- substitutional Pd at the Ru site 1.3 Å below the Al-terminated RuAl(100) surface: rev-vdW-DF2 Pd height above the topmost atoms of the clean surface -1.30 Å, Pd displacement from the ideal lattice site 0.04 Å, Pd–Al nearest-neighbour distance 2.56 Å, Pd–Ru nearest-neighbour distance 2.95 Å, net charge on palladium (Bader partitioning) -1.68 e, maximum relaxation distance of any host atom 0.08 Å